Computed values

Crystal & Symmetry & Theory & Magnetic anisotropy constant [MJ/m³] & Magnetic anisotropy energy [meV per magnetic atom] \\
\hline
Ti2VNi & P4/mmm & r2SCAN + spin-orbit coupling & 0.043 & 0.016 \\